Simulation summary

We ran DFT (r2SCAN) on GeP2 (Pa-3) and found that its electronic density of states near the Fermi level (within about 0.4 eV) is 0.223 states/eV per atom.
We ran DFT (r2SCAN) on Hf3CuCo2 (P-3m1) and found that its electronic density of states near the Fermi level (within about 0.4 eV) is 0.538 states/eV per atom, its spin polarisation near the Fermi level is 34.80 % and its highest spin moment of any atom is 1.374 μ_B.
When YTi3N4 (P63/mmc) is calculated with DFT (PBEsol), the electronic density of states near the Fermi level (within about 0.4 eV) is 0.365 states/eV per atom, the arithmetic mean of the Voigt and Reuss shear moduli is 175.1 GPa, the polycrystalline Young's modulus (Hill) is 428.5 GPa, the elastic tensor component C11 is 472.5 GPa, the elastic tensor component C12 is 131.7 GPa and the elastic tensor component C13 is 156.0 GPa.
When FeCo2Al3 (I4/mmm) is calculated with r²SCAN+SOC (remark: doubtful: the average over energy may be far from the value at the Fermi level itself, and can even change the other way), the electronic density of states near the Fermi level (within about 0.4 eV) is 0.537 states/eV per atom.
We ran DFT (r2SCAN) on YBa2Ag3O6 (P4/mmm) (at 4 GPa) and found that its electronic density of states near the Fermi level (within about 0.4 eV) is 0.105 states/eV per atom.
When In3B3N4Sb2 (Amm2) is calculated with rev-vdW-DF2, the electronic density of states near the Fermi level (within about 0.4 eV) is 0.194 states/eV per atom.
We ran DFT (PBEsol) on Ba6Sr5CaMg4 (C2/m) (under biaxial strain of +2% in the (010) plane, other dimensions fixed) and found that its electronic density of states near the Fermi level (within about 0.4 eV) is 1.306 states/eV per atom and its mean in-plane normal stress in the tension-positive convention is 0.553 GPa.
When TaRu6Al5 (Cmmm) is calculated with SCAN+rVV10, the electronic density of states near the Fermi level (within about 0.4 eV) is 0.604 states/eV per atom.